r²SCAN predicts that the (110) NbV₅W₄ surface [P4/mmm] (6.5 Å film) has a ⟨d_NN⟩ of 2.616 angstrom, a film thickness measured between the outermost atomic centers of 4.473 angstrom and a shortest interatomic distance d_min of 2.569 angstrom. r²SCAN predicts that the (010) LaPt₂Y surface [Amm2] (3.8 Å film) has a ⟨d_NN⟩ of 2.796 angstrom, a film thickness measured between the outermost atomic centers of 2.551 angstrom and a shortest interatomic distance d_min of 2.764 angstrom. r²SCAN gives the (110) AlMn₂Si surface [P4/mmm] (6.1 Å film) a ⟨d_NN⟩ of 2.457 angstrom, a film thickness measured between the outermost atomic centers of 4.774 angstrom and a shortest interatomic distance d_min of 2.424 angstrom. r²SCAN gives the (110) surface of VAgAl2 [P4/mmm] (5.8 Å film) (remark: doubtful) a ⟨d_NN⟩ of 2.711 angstrom, a film thickness measured between the outermost atomic centers of 4.224 angstrom and a shortest interatomic distance d_min of 2.600 angstrom.